Simulation summary

Task: estimate the r2SCAN result for NiBe3O in P-4m2.
Answer: V/N 7.9 Å³ per atom

Task: estimate the r2SCAN result for Sr₅P₂O₂ in #63.
Answer: V/N 24.9 Å³ per atom

Task: estimate the r2SCAN result for Fe₃Ru₃Ag in #156.
Answer: V/N 13.5 Å³ per atom

Q: What does r2SCAN give for GaMo₃O₆ in #166?
A: The V/N is 12.9 Å³ per atom.